First-principles data

r2SCAN predicts that AuHfNbZr (space group P4mm) has an elastic constant (C11) of 169 GPa, an elastic constant (C12) of 146 GPa, an elastic constant (C13) of 114 GPa, an elastic constant (C33) of 164 GPa, an elastic constant (C44) of 63.7 GPa and an elastic constant (C66) of 49.6 GPa. r2SCAN predicts that ordered Hf0.75Ti0.25C (space group Cmmm) has a reflectance (450 nm) of 40 %, a reflectance (550 nm) of 43 %, a reflectance (633 nm) of 45 % and a reflectance (650 nm) of 46 %. r2SCAN+rVV10 gives AsBi5Sr8 (space group I-4) a states at the Fermi level per eV per atom of its element (Sr 4d) of 0.33, a states at the Fermi level per eV per atom of its element (Bi 6s) of 0.007, a states at the Fermi level per eV per atom of its element (Bi 6p) of 1.43, a states at the Fermi level per eV per atom of its element (As 4s) of 0.006 and a states at the Fermi level per eV per atom of its element (As 4p) of 0.49. r2SCAN predicts that Y4Ir2Zn (space group R-3m) has an elastic constant (C11) of 126 GPa, an elastic constant (C12) of 80.6 GPa, an elastic constant (C13) of 75.9 GPa, an elastic constant (C33) of 130 GPa, an elastic constant (C44) of 42.7 GPa and an elastic constant (C14) of 8.3 GPa.